Computed values

Q: What does HSE06 on r2SCAN geometries (VASP) give for Al occupying the C lattice site at a (4,4)-type quadruple Shockley fault lying in the (0001) plane of SiC (P6₃mc, hexagonal) (4H polytype, Zhdanov numbers counted towards the Si face, charge -1, relative to its cubic site in the bulk on the polar fault's lower-energy side) (remark: not checked against measurements; uncertain by about 0.01 eV from the potential step across the fault)?
A: The segregation energy in a hexagonally stacked layer 0.9 Å from the fault centre towards the cation face is 0.107 eV and the site energy at 1.6 Å from the fault center toward the anion face (cubic stacking) is 0.079 eV.

Q: What does r2SCAN-D4//PBE0-D3(BJ) give for the gas-phase reaction SiHMe3 → SiMe3 + H?
A: The bond-breaking enthalpy at 298 K is 375.7 kJ/mol.

Q: What does r2SCAN give for gadolinium-doped Hf₀.₅Zr₀.₅O₂ in the polar Pca2_1 phase, Gd on 12.5% of cation sites with compensating V_O on 3.12% of O sites ((111) film at +2% biaxial strain, one quasi-random Hf14Zr14Gd4O62 cell) (remark: not checked against measurements; the polar phase is strongly distorted)?
A: The a-axis lattice parameter is 5.311 angstrom, the b-axis length is 5.147 angstrom and the cell length c is 5.174 angstrom.

Q: What does r2SCAN give for an O atom (bonded to 1 In, 1 Ga and 1 Zn; 2.42 Å from the defect) at an O vacancy holding two H (charge 0; as two H on metals; the missing O was bonded to 1 In and 2 Ga; nearest metals Ga at 1.6 Å, In at 2.2 Å, Ga at 2.5 Å, Zn at 2.9 Å and Ga at 3.6 Å) in amorphous InGaZnO4 of low density (5.53 g/cm³) (remark: such values missed their lab check; a learned potential made the glass)?
A: The ¹⁷O NMR quadrupolar coupling parameter C_Q is 5.25 MHz and the quadrupolar asymmetry parameter ηQ is 0.71.

Q: What does PBEsol give for a Mg_Al center in CuAl (C2/m, monoclinic) (the 4i Al site whose nearest neighbor is Cu at 2.50 Å, cell with β = 125°) (remark: not checked against measurements)?
A: The defect formation energy relative to the lowest-energy Mg site at the Cu-rich limit where a native defect becomes spontaneous is 0.13 eV, the defect formation energy relative to the lowest-energy Mg site at the Al-rich limit where a native defect becomes spontaneous is 0.13 eV and the relative formation energy of Mg (most stable site = 0) at chemical potentials midway between the two limits is 0.13 eV.

Q: What does a mean-field microkinetic model on RPBE//rev-vdW-DF2 (worse than guessing on published processes) give for thermal ALD of Rh on Rh(211) from Rh(CH2CHCHCH2)Cp, then H2O (doses: 10 Pa for 2 s then 100 Pa for 10 s, with 5 s purges) (remark: this model missed its lab check; every site acts as a step edge in the model; the precursor already loosens a ligand as it lands; the model has no sink for the precursor's carbon, so any that stays limits growth; near this end, the cycles swing, perhaps falsely, and their mean is taken)?
A: The lower bound of the atomic layer deposition temperature window, scanned over 50–400 °C is 275 °C.

Q: What does r2SCAN on r2SCAN+rVV10 geometries give for a surface Mo atom (bonded to 2 O and 10 Mo, and to O of the adsorbate; 1.1 Å below the adsorbate-free surface's top heavy atom) beside the adsorbed product of the step MeOH → OMe* + H* (MeOH dissociates at a bond to H) on O-covered Mo(110) (0.50 ML, threefold sites, 2×1) (coverage 0.89 per nm²) (remark: the product may have lower forms)?
A: The Mo Bader charge (ground state) is 0.82 e and the QTAIM charge of Mo in the presence of the core hole, including the hole's charge is 0.35 e.

Q: What does RPBE//rev-vdW-DF2 give for Ru(PF₃)* on Ru(0001) (remark: the same calculation in rev-vdW-DF2 missed its lab check; a bond is so stretched that an adsorbate may be little more than its pieces; a ligand is bound by another atom than usual)?
A: The formation energy taking Ru(s), HF(g), PH₃(g) and H₂(g) as the reference states is -0.86 eV.